We ran HSE on B₂TeO₅ (C2/c) and found that its calculated band gap energy E_g of the free-standing monolayer is 5.48 eV.
When CuBa₂Ge (R3m) is calculated with r²SCAN+rVV10, the calculated band gap energy E_g of the free-standing monolayer is 0.00 eV.
We ran r²SCAN+rVV10 on TiMnSe₄ (C2/m) and found that its calculated band gap energy E_g of the free-standing monolayer is 0.00 eV.
We ran HSE on C₁₈H₄CuF₁₀N₂O₄ (P1̄) and found that its calculated band gap energy E_g of the free-standing monolayer is 3.37 eV.